First-principles data

formula & space group & case & functional & mean separation of the defect's carbon atom from 2 neighbouring carbon atoms [Å] \\
\hline
C & Fd-3m & Mg on C's site next to interstitial C, charge -1, C1 but nearly Cs symmetry & PBEsol at r2SCAN's lattice & 1.533 \\